{"compound": "Ge5Si2C", "space_group": "Cmm2, orthorhombic", "system": "As replacing C (As_C), 1 in 4", "method": "PBEsol", "electronic density of states near the Fermi level (within about 0.4 eV) [states/eV per atom]": 0.169}
{"compound": "Ta2Ni2GeSi", "space_group": "Pmc21", "system": "Ga substituting for Si, 1 in 4", "method": "PBEsol", "electronic density of states near the Fermi level (within about 0.4 eV) [states/eV per atom]": 0.572}
{"compound": "Li3Si", "space_group": "Immm, orthorhombic", "method": "r2SCAN", "electronic density of states near the Fermi level (within about 0.4 eV) [states/eV per atom]": 0.322}
{"compound": "Sr2Pt3Ga4Sn", "space_group": "P-4m2", "system": "neutral Ga vacancy (site 1 of 3), 30-atom cell", "method": "optB88-vdW", "electronic density of states near the Fermi level (within about 0.4 eV) [states/eV per atom]": 0.444}
{"compound": "V3W4C2N5", "space_group": "P3m1, trigonal", "system": "Si replacing C (Si_C) (site 1 of 2), 25% Si", "method": "r2SCAN", "electronic density of states near the Fermi level (within about 0.4 eV) [states/eV per atom]": 0.359}
{"compound": "Mg2Sc6O", "space_group": "Fm-3m, cubic", "system": "Li replacing Mg (Li_Mg), 1 in 8", "method": "HSE06", "electronic density of states near the Fermi level (within about 0.4 eV) [states/eV per atom]": 0.745}
{"compound": "La5Sn3O", "space_group": "P63/mcm, hexagonal", "system": "Bi replacing Sn (Bi_Sn), 1 in 12", "method": "r2SCAN", "electronic density of states near the Fermi level (within about 0.4 eV) [states/eV per atom]": 0.560}
{"compound": "Sb3Te2", "space_group": "R-3m", "system": "I substituting for Te, 1 in 26", "method": "r2SCAN+D4", "electronic density of states near the Fermi level (within about 0.4 eV) [states/eV per atom]": 0.462}
{"compound": "Sc9HfAl2", "space_group": "P4/mmm, tetragonal", "system": "neutral Sc vacancy (V_Sc) (site 4 of 4), 24-atom cell", "method": "PBEsol", "electronic density of states near the Fermi level (within about 0.4 eV) [states/eV per atom]": 1.270}
{"compound": "Ti2TaMo2", "space_group": "R-3m, rhombohedral", "method": "PBEsol", "electronic density of states near the Fermi level (within about 0.4 eV) [states/eV per atom]": 1.125}
{"compound": "In5Ga2As2Sb5", "space_group": "Cm", "method": "PBEsol", "electronic density of states near the Fermi level (within about 0.4 eV) [states/eV per atom]": 0.066}
{"compound": "TiFe2Al", "space_group": "P4/mmm", "system": "Cd substituting for Al, 25% Cd", "method": "AM05", "electronic density of states near the Fermi level (within about 0.4 eV) [states/eV per atom]": 0.934, "net spin magnetisation per cell [Bohr magnetons]": 4.142, "largest local spin magnetic moment μ_spin [Bohr magnetons]": 0.675}
{"compound": "HfNi2Ru4Zn", "space_group": "Amm2, orthorhombic", "method": "PBEsol", "electronic density of states near the Fermi level (within about 0.4 eV) [states/eV per atom]": 0.960, "G_Hill [GPa]": 80.71, "E_VRH [GPa]": 216.5, "frequency of the highest optical mode at Γ in the computed cell [cm^-1]": 251.2, "mixing energy relative to HfNi6Zn and HfRu6Zn in the P-6m2 structure [meV atom⁻¹]": 7.992, "ν (Hill average)": 0.342}
{"compound": "ZrMn6AlSn5", "space_group": "P-6m2, hexagonal", "system": "Sb replacing Sn (Sb_Sn) (site 2 of 4), 6.67% Sb", "method": "r2SCAN", "remark": "doubtful: the cell isn't fully relaxed", "electronic density of states near the Fermi level (within about 0.4 eV) [states/eV per atom]": 0.706, "spin polarization ratio near the Fermi energy [%]": -22.11, "net spin magnetisation per cell [Bohr magnetons]": 48.6, "largest local spin magnetic moment μ_spin [Bohr magnetons]": 3.113}
{"compound": "CuIn2Bi2", "space_group": "C2/c, monoclinic", "system": "Cd replacing In (Cd_In), 1 in 12", "method": "r2SCAN", "electronic density of states near the Fermi level (within about 0.4 eV) [states/eV per atom]": 0.388}
{"compound": "Y2IrNi", "space_group": "P4/mmm, tetragonal", "system": "neutral Ir on the Y site (Ir_Y), 32-atom cell", "method": "LDA", "electronic density of states near the Fermi level (within about 0.4 eV) [states/eV per atom]": 0.679}
{"compound": "MgZrPt2", "space_group": "Cmcm, orthorhombic", "method": "BEEF-vdW", "electronic density of states near the Fermi level (within about 0.4 eV) [states/eV per atom]": 0.564}
{"compound": "barium hexafluororhodate(IV)", "space_group": "R-3m, rhombohedral", "system": "O replacing F (O_F), 5.56% O", "method": "r2SCAN", "remark": "doubtful: the cells may differ in a second way, such as a distortion that only some of them made, so their differences needn't come from the stated change", "electronic density of states near the Fermi level (within about 0.4 eV) [states/eV per atom]": 0.216, "spin polarization ratio near the Fermi energy [%]": -78.35}
{"compound": "Hf4Ta2Al3C3", "space_group": "C2/c, monoclinic", "system": "neutral Hf vacancy (V_Hf) (site 1 of 2), 24-atom cell", "method": "r2SCAN+SOC", "electronic density of states near the Fermi level (within about 0.4 eV) [states/eV per atom]": 0.385}
{"compound": "CaAl2Si2", "space_group": "P63/mmc, hexagonal", "system": "Ge replacing Si (Ge_Si), 1 in 12", "method": "HSE06", "electronic density of states near the Fermi level (within about 0.4 eV) [states/eV per atom]": 0.104}
{"compound": "Rh3Sn", "space_group": "Pm-3m, cubic", "method": "r2SCAN", "electronic density of states near the Fermi level (within about 0.4 eV) [states/eV per atom]": 0.984}
{"compound": "WMo2Cr", "space_group": "P4/mmm, tetragonal", "system": "Nb replacing Mo (Nb_Mo), 1 in 16", "method": "r2SCAN", "electronic density of states near the Fermi level (within about 0.4 eV) [states/eV per atom]": 0.587}
{"compound": "Ba4Ag8SnBiAs6", "space_group": "I-42m", "method": "r2SCAN", "remark": "doubtful", "electronic density of states near the Fermi level (within about 0.4 eV) [states/eV per atom]": 0.310}
{"compound": "CaPd2GeSi", "space_group": "I4mm", "method": "PBEsol", "electronic density of states near the Fermi level (within about 0.4 eV) [states/eV per atom]": 0.516}
{"compound": "Co2AgCu3", "space_group": "P3m1, trigonal", "system": "Ni replacing Cu (Ni_Cu) (next to 3 Ag and 9 Cu), 8.33% Ni", "method": "LDA", "electronic density of states near the Fermi level (within about 0.4 eV) [states/eV per atom]": 0.637, "spin polarization ratio near the Fermi energy [%]": -38.07, "net spin magnetisation per cell [Bohr magnetons]": 12.83, "largest local spin magnetic moment μ_spin [Bohr magnetons]": 1.601}
{"compound": "Co2HfSi2", "space_group": "I4/mmm, tetragonal", "system": "Ca replacing Hf (Ca_Hf), 1 in 5", "method": "HISS", "electronic density of states near the Fermi level (within about 0.4 eV) [states/eV per atom]": 0.242}
{"compound": "Ba2Au2Al6Si3", "space_group": "I4mm", "system": "Hg substituting for Al (next to 1 Al and 4 Au), 1 in 12", "method": "HSE06", "electronic density of states near the Fermi level (within about 0.4 eV) [states/eV per atom]": 0.269}
{"compound": "Ti2ZrMoSe3S5", "space_group": "Cm, monoclinic", "method": "r2SCAN", "electronic density of states near the Fermi level (within about 0.4 eV) [states/eV per atom]": 0.304, "spin polarization ratio near the Fermi energy [%]": 66.24, "largest local spin magnetic moment μ_spin [Bohr magnetons]": 1.401}
{"compound": "La3TiSb5", "space_group": "P63/mcm, hexagonal", "method": "r2SCAN+SOC", "electronic density of states near the Fermi level (within about 0.4 eV) [states/eV per atom]": 0.315}
{"compound": "Mo3VSe4Te4", "space_group": "P1, triclinic", "system": "neutral Te vacancy (Vac_Te) (site 3 of 4), 24-atom cell", "method": "HSE06", "electronic density of states near the Fermi level (within about 0.4 eV) [states/eV per atom]": 0.171, "spin polarization ratio near the Fermi energy [%]": -17.02, "net spin magnetisation per cell [Bohr magnetons]": 1.5, "largest local spin magnetic moment μ_spin [Bohr magnetons]": 1.462}
{"compound": "diamond cubic tin", "method": "r2SCAN-L", "electronic density of states near the Fermi level (within about 0.4 eV) [states/eV per atom]": 0.066}
{"compound": "Nb3In", "space_group": "Pm-3n, cubic", "system": "Hf replacing Nb (Hf_Nb), 1 in 24", "method": "HSE06", "remark": "doubtful: the cell isn't fully relaxed", "electronic density of states near the Fermi level (within about 0.4 eV) [states/eV per atom]": 0.846}